Simulation summary

Formula & Space group & Case & Theory & DOS near EF (about ±0.2 eV) [states/eV per atom] \\
\hline
tetragonal Ag9 Cu1 & P4/m & (100) in-plane biaxial strain of +3% & N12 & 0.272 \\